Task: estimate the DFT-PBEsol result for ordered PtCuTe₁.₅S₀.₅ [#139] (remark: doubtful: the cell and its end members may not have kept one structure).
Answer: E_mix (ref. PtCuTe₂ and PtCuS₂, both P4/mmm) 61.57 meV per atom